Simulation summary

4H-germanium, (0001) surface plane, 20.0 Å slab, dangling bonds saturated with H
functional: HSE06
calculated smallest direct gap: 0.639 eV